DFT results

| Compound | Symmetry | System | Theory | Remark | Result |
|---|---|---|---|---|---|
| entrance-channel complex of the gas-phase NiCl$_2$ + SiH$_2$Cl$_2$ → Ni(SiHCl$_2$)Cl + HCl silylation | - | multiplicity = 3 | PBE0-D3(BJ)//ωB97X-D3(BJ) | not checked against measurements | relative enthalpy ΔH at 298 K (isolated reactants taken as zero) -42.0 kJ mol⁻¹ |
| NbP | I4$_1$md, #109 | freestanding 0.67 nm (100) film, thickness: 4 atomic layers, adsorbate: N (ordered, top side only), coverage: 2.6 atoms/nm² | r²SCAN | not checked against measurements; magnetic here, unlike the bulk, perhaps spuriously | nitrogen adsorption energy ΔE$_{ads}$ per adatom (referenced to ½ N$_2$, negative if favorable, without zero-point correction) -1.59 eV |
| amorphous indium-gallium oxide (1:5 In:Ga) | - | Ga atom (neighbours O at 1.87, 1.89 and 1.94 Å; nearest metal Ga at 3.00 Å; 1.69 Å from the defect) with the most spin in its sphere at an O vacancy with one H 2.1 Å away (charge 0; as H on metal; the missing O was bonded to 3 Ga; the metals nearest to the vacant site are Ga at 1.7 Å, Ga at 2.2 Å, Ga at 2.4 Å, Ga at 3.2 Å and Ga at 3.4 Å) | LAK on r2SCAN geometries | not checked against measurements; a learned potential made the glass; the isotropic part lacks core polarization; this form is never the stable one in HSE06 | Fermi contact term of the ⁶⁹Ga nucleus 4043 MHz; smallest-magnitude principal component of the ⁶⁹Ga HFC tensor 3957 MHz; intermediate-magnitude principal component of the gallium-69 hyperfine interaction 3957 MHz; gallium-69 principal hyperfine parameter A of largest magnitude 4214 MHz |
| MgO | Fm-3m | interstitial Al, charge +3 | HSE06 (partly with r2SCAN force constants) + T-matrix | not checked against measurements; the defect's scattering is probably a little low; a charged defect's resonance can depend on the cell's size | first (lowest) phonon-scattering resonance frequency, from phase shifts, whether sharp or broad 3.9 THz |
| H_i near the HfO$_2$/SiO$_2$/Si$_{0.5}$Ge$_{0.5}$(001) interface (Si$_{0.5}$Ge$_{0.5}$ strained to Si) | - | 1.3 Å into the amorphous SiO2 from interface 1, the upper (001) face of Si0.5Ge0.5 against SiO2, bonded to 1 Si at charge +1, bonded to 1 Si at charge -1, Fermi level at the VBM of Si0.5Ge0.5, against H2 molecules | HSE | one site in one model; not checked against measurements | ΔH$_f$ (q = -1) 0.76 eV |
| zincblende InP | F-43m, #216 | beryllium-phosphorus pair (BeIn–PIn), charge +1, atom: In with 4 P at 2.54 to 2.68 Å, 4.2 Å from the defect | r²SCAN | - | In Bader charge q (ground state) 0.82 e; change in In Bader charge relative to the perfect crystal 0.00 e |
| In-Ga-Zn oxide (amorphous, 4:1:1 metal atomic ratio) | - | O atom (bonded to 1 In, 1 Ga and 1 Zn; 3.03 Å from the defect) at an O vacancy holding one H (charge -1; as H on metal; the missing O was bonded to 2 In, 1 Ga and 1 Zn; nearest metals Zn at 2.0 Å, In at 2.2 Å, In at 2.3 Å, Ga at 2.5 Å and Ga at 3.3 Å) | HSE06 on r2SCAN geometries | such values missed their lab check; a learned potential made the glass; it may ionize in a larger cell; metals trap two of the electrons, and in HSE06 such forms are almost never as stable as charge +1 | ¹⁷O quadrupole coupling C_Q (eQV_zz/h) 4.78 MHz |
| Ga dangling bond (backed by two As and one O) with an added Br near the Al$_2$O$_3$/cation-terminated In$_{0.5}$Ga$_{0.5}$As(001) interface | - | 0.4 Å into In$_{0.5}$Ga$_{0.5}$As from interface 1 (cation-terminated top (001) face of In$_{0.5}$Ga$_{0.5}$As, in contact with Al$_2$O$_3$) | HSE | one site in one model; the site was built around H, so may be tight; a lower structure may be missing; not checked against measurements | bromine binding energy (positive when bound, relative to the free atom) for a charge-conserving reaction at q = 0 3.31 eV; energy released on binding a free Br atom when E$_F$ lies at the top of the In$_{0.5}$Ga$_{0.5}$As valence band 2.46 eV; binding energy relative to an isolated Br atom with the Fermi level at midgap of In$_{0.5}$Ga$_{0.5}$As (positive = bound) 2.72 eV; Br binding energy E$_b$ (free-atom reference, positive if bound, E$_F$ at the In$_{0.5}$Ga$_{0.5}$As CBM) 2.98 eV |